Calculations on Hf16Ta4TlC16Sb8 (C2/m) with r²SCAN+rVV10 yield a bulk modulus B0 of 77 GPa.
Calculations on CuHgPS4 (Pna21) with HSE yield a calculated VBM–CBM gap of 1.93 eV.
With r²SCAN+rVV10, we obtain for NiHfF7 (P212121) a G of 55 GPa and a tensile modulus of 133 GPa.
Calculations on La3Sb2Se3 (P21/m) with r²SCAN yield a magnetization M of 0.00 μB/atom.
With HSE, we obtain for Ca4WSb4O13 (P4/m) a calculated VBM–CBM gap of 2.04 eV.
Calculations on YCu3O6 (I41/a) with HSEsol yield a calculated VBM–CBM gap of 2.15 eV.
With r²SCAN+D4, we obtain for BiTe2 (C2/m) a ρ_calc of 7.22 g/cm^3, a signed distance to the hull of all other phases (positive above) of 62 meV/atom and an electronic DOS g(EF) of 0.05 per eV per atom.
Calculations on HfVSi2 (Pbam) with r²SCAN yield a magnetization M of 0.07 μB/atom.
Calculations on the (001) surface plane of KHf2Ti2N5 (C2/m) with GGA-PBEsol yield a work function Φ of 1.61 eV.
With HSEsol, we obtain for CuAg7In24As16Se16 (P-42m) a formation energy from the elements of -0.43 eV per atom.
Calculations on the (010) surface plane of PtAl3 (Cmcm) with r²SCAN yield a work function Φ of 3.77 eV.
With r²SCAN+rVV10, we obtain for CaY3MgInSe8 (Pmn21) an average volume per atom of 28.5 A^3/atom.
Calculations on SrIn2S4 (Cccm) with r²SCAN+rVV10 yield a magnetization M of 0.00 μB/atom.
Calculations on Rh3Pt2Ga2 (Ibam) with r²SCAN yield an average volume per atom of 14.6 A^3/atom.
Calculations on AgMg8Cd7Te16 (Pm) with r²SCAN yield a tensile modulus of 27 GPa.
Calculations on Sr2SiO4 (Pnma) with r²SCAN yield a ρ_calc of 3.96 g/cm^3, a signed distance to the hull of all other phases (positive above) of 52 meV/atom and a cohesive energy of 6.03 eV per atom. Experimentally, Sr2SiO4 (Pnma) has a density of 4.506 g/cm³ (orthorhombic).
With r²SCAN+U, we obtain for NiO2 (Fd-3m) a magnetization M of 0.00 μB/atom.
Calculations on ordered Mg0.75Hg0.25Te2 (R-3) with r²SCAN+rVV10 yield a G of 22 GPa and a tensile modulus of 57 GPa.
Calculations on Li2BeGeS4 (I-4) with r²SCAN yield an average volume per atom of 18.4 A^3/atom.
Calculations on AlF3 (R-3) with HSE yield a calculated minimum direct band gap of 9.87 eV. As measured, AlF3 (R-3c) has a band gap of 11.0 eV (approximate value).
Calculations on AlSCl (P-3m1) with HSE yield a calculated minimum direct band gap of 4.85 eV.
With r²SCAN, we obtain for Sc4CuAu3 (Im-3m) a G of 43 GPa and a tensile modulus of 114 GPa.
Calculations on the (331) surface plane of NaCl-type AgI (a different cut) with r²SCAN+rVV10 yield a surface formation energy of 0.36 J m-2.
Calculations on Rb2WO(O2)F4 (Cmc21) with HSE yield a calculated VBM–CBM gap of 5.03 eV.